According to hybrid DFT (HSE06), Ba2AuN (R-3m) (remark: doubtful: it includes the strain energy of another functional's geometry) has a formation energy of -0.5 eV per atom. At the PET-MAD-S 1.6 (machine-learned potential) level, GaInNb4C2 (P-6m2, hexagonal) shows a formation energy of -0.6 eV per atom. According to r2SCAN+SOC, GaCu8 (I4/mmm, tetragonal) has a formation energy of 0.0 eV per atom. At the hybrid DFT (HSE06) level, ZnN4H8Cl2 (C2/m, monoclinic) shows a formation energy of -0.4 eV per atom. According to rSCAN, TaMoCo4 (P-3m1) (remark: doubtful: it includes the strain energy of another functional's geometry) has a formation energy of 0.0 eV per atom. According to DFT (PBEsol), Cd3HgTe4 (Pc) has a formation energy of -0.3 eV per atom. At the DFT (r2SCAN) level, CoSr2O3Cl (P4/nmm, tetragonal) (in the ferromagnetic phase) (remark: doubtful: the run may have ended in a false, metastable or unconverged electronic or spin state) shows a formation energy of -2.4 eV per atom. At the SevenNet-l3i5 (machine-learned potential) level, Cd2KBO3F2 (R32, rhombohedral) shows a formation energy of -2.0 eV per atom. According to DFT-LDA, Ga4Au4Se7Te (P3m1, trigonal) (remark: doubtful: it includes the strain energy of another functional's geometry) has a formation energy of 0.1 eV per atom. At the hybrid DFT (HSE06) level, NbTa (Pmm2, orthorhombic) shows a formation energy of 0.0 eV per atom. According to DFT (PBEsol), Sc4Ga3Ge (Pmm2) has a formation energy of -0.7 eV per atom. According to vdW-DF-C09, SiF4 (C2/c, monoclinic) (remark: doubtful: it includes the strain energy of another functional's geometry) has a formation energy of -3.0 eV per atom. According to AM05, Co3Sc4 (R-3m, rhombohedral) (remark: doubtful: it includes the strain energy of another functional's geometry) has a formation energy of -0.2 eV per atom. At the DFT (r2SCAN) level, In11Nb5 (P4mm, tetragonal) shows a formation energy of 0.0 eV per atom. At the PET-OMat-S (machine-learned potential) level, InRu4Ti (F-43m, cubic) shows a formation energy of 0.1 eV per atom. According to r2SCAN+D3(BJ)-ATM, SrZnGe2O6 (R-3) has a formation energy of -2.1 eV per atom.